Compound	Space group	System	Functional	Remark	Result
Cu2ZnGeSe4	I-4	electrons	r2SCAN+SOC	The undoped crystal's own electrons and holes change the coefficient by 10 μV/K or more up to 10¹⁸ per cm³ at 600 K and up to 10¹⁹ at 900 K, and the second set's often at heavier doping and lower temperature too. Those values hang on the gap, and on giving electrons and holes the same relaxation time. r2SCAN usually makes a gap too narrow. HSE06 gives these bands a gap of 0.99 eV	Seebeck coefficient at 300 K (doping 1e+18 per cm³) -167 μV/K; Seebeck coefficient at 300 K (doping 1e+19 per cm³) -89 μV/K; Seebeck coefficient at 300 K (doping 1e+20 per cm³) -66 μV/K
MgAl2Se4	I-4	-	DFT-r2SCAN	-	refractive indices for light polarised (across c) 2.222; refractive indices for light polarised (along c) 2.255